First-principles data

[rSCAN] TiW₂NbSi₄ (Pmm2) (remark: doubtful: it includes the strain energy of another functional's geometry): enthalpy of formation = -0.20 eV atom⁻¹
[PET-OMAD-S (machine-learned potential)] InGa3Tl2P6 (P-4m2): G_VRH = 31.62 GPa, VRH-averaged elastic modulus E = 81.97 GPa, C11 = 115.5 GPa, C12 = 31.44 GPa, C13 = 52.73 GPa, C33 = 98.05 GPa